Crystal; Symmetry; Case; Theory; Remark; ΔE_sub [eV]
ordered ZnS0.25Se0.75; I-42m; P atom occupying a Se lattice site (P_Se) (site 2 of 2), substitution level 1/12; DFT (r2SCAN); -; 2.20
Ba2LaRuO6; R-3; Y atom occupying a Ba lattice site (Y_Ba), substitution level 1/6; r2SCAN+D3(BJ); not the ground state; -0.97
ordered Hg0.25Zn0.75O; Pmn21; Au atom occupying a Hg lattice site (Au_Hg), substitution level 1/4; PET-OMat-S (machine-learned potential); -; 1.67
keithconnite (Pd20Te7); -; Cl atom occupying a Te lattice site (Cl_Te) (12-fold site), substitution level 1/14; hybrid DFT (HSE06); -; 2.12
BaCaCuBiO5; P4mm; N atom occupying an O lattice site (N_O) (4-fold site), substitution level 1/20; r2SCAN+D3(BJ)-ATM; doubtful: it includes the strain energy of another functional's geometry; 3.89
Sr2CaNAs; Imma; C atom occupying an As lattice site (C_As), substitution level 1/6; DFT-PBEsol; -; 5.86
Ag2ZnSnS3Te; P1; Se atom occupying a S lattice site (Se_S) (site 2 of 2), substitution level 1/15; mBEEF; doubtful: it includes the strain energy of another functional's geometry; 0.11
Zr2MoFe3; R-3m; Y atom occupying a Zr lattice site (Y_Zr), substitution level 1/12; DFT-PBEsol; doubtful: it relaxed to a cell whose proportions differ from the given one's by over 8%; 0.84
CaIrNiP2; I-4m2; C substituting for P, 1 in 10; PET-OMAD-S (machine-learned potential); -; 2.26
NaAg3TiTe4; P-43m; Mn atom occupying an Ag lattice site (Mn_Ag), substitution level 1/12; SevenNet-l3i5 (machine-learned potential); -; 0.20
HfCrSi; Pnma; Y atom occupying a Hf lattice site (Y_Hf), substitution level 1/8; DFT (LDA); doubtful: it includes the strain energy of another functional's geometry; 1.02
manganese distannide; I4/mcm; Y atom occupying a Sn lattice site (Y_Sn), substitution level 1/16; hybrid DFT (HSE06); doubtful; -1.56
MgYCu4; F-43m; Au substituting for Cu, 1 in 16; DFT-PBEsol; -; -0.71
GeSi5C5Sn; Pm; Bi substituting for Sn, 1 in 4; SG4; doubtful: it includes the strain energy of another functional's geometry; 2.42
Pt3In2; P63/mmc; Ru atom occupying an In lattice site (Ru_In) (site 3 of 3), substitution level 1/16; r2SCAN+D3(BJ)-ATM; doubtful: it includes the strain energy of another functional's geometry; 2.93
Rh2Al5; P63/mmc; Pt substituting for Rh (9-fold site), 1 in 8; DFT-PBEsol; -; 0.09
Fe3Al2Si3; P-1; Zn substituting for Al (15-fold site), 1 in 8; DFT-PBEsol; -; 0.87
Sr2Ir3CuGe4; C222; Al substituting for Ge (site 1 of 3), 1 in 12; AM05; doubtful: it includes the strain energy of another functional's geometry; -0.27
L12 FePd3; Pm-3m; Y substituting for Pd, 1 in 24; DFT (r2SCAN); -; -0.96
Cs2AgAuTe2; P-6m2; Sr atom occupying a Cs lattice site (Sr_Cs), substitution level 1/8; hybrid DFT (HSE06); doubtful: it includes the strain energy of another functional's geometry; 0.28
cubic perovskite BaNbO3; Pm-3m; Si atom occupying a Nb lattice site (Si_Nb), substitution level 1/7; MACE-MPA-0 (machine-learned potential); -; 1.47
La3BiO; R-3m; Ge atom occupying a Bi lattice site (Ge_Bi), substitution level 1/7; hybrid DFT (HSE06); -; 0.44
YAgAl4Ge2; R-3m; Cu atom occupying an Ag lattice site (Cu_Ag), substitution level 1/4; PET-OMat-S (machine-learned potential); -; -0.69
Sn6GeSi5; Pm; Al substituting for Si (site 3 of 5), 1 in 10; SG4; doubtful: it includes the strain energy of another functional's geometry; 0.11